{"formula": "wurtzite AlN", "sg": "P63mc", "case": "complex formed by Li on the Al site and S on the N site, charge +1, spin 1, about Cs symmetry, nucleus: N with 4 Al at 1.88 to 1.90 Å, 2.91 Å from the atom with the most spin, mean of 2 alike", "xc": "r²SCAN on HSE06 geometries", "remark": "in a test radical the isotropic part was over 25% off the all-electron value", "¹⁴N Fermi contact hyperfine constant [MHz]": 1.96, "dipolar hyperfine coupling T of ¹⁴N (A∥ = A_iso + 2T) [MHz]": 1.41}